Calculated properties

When orthorhombic SrPd$_2$Zn$_3$ (Cmcm) is calculated with r²SCAN, the principal EFG component V$_{zz}$ at the Sr site is -4.78 ×10²¹ V/m², the (V$_{xx}$ − V$_{yy}$)/V$_{zz}$ at the Sr site is 0.38, the magnitude of e²qQ/h at the Sr site is 35.3 MHz, the position of the highest-frequency peak in the strontium NQR spectrum is 5.81 MHz, the principal EFG component V$_{zz}$ at the Pd site is -9.06 ×10²¹ V/m² and the (V$_{xx}$ − V$_{yy}$)/V$_{zz}$ at the Pd site is 0.19. When HfFe4Ga (F-43m) is calculated with r²SCAN, the mean Bader effective charge Q$_B$ of Hf is 1.46 e, the mean Bader effective charge Q$_B$ of Fe is -0.35 e and the mean Bader effective charge Q$_B$ of Ga is -0.06 e.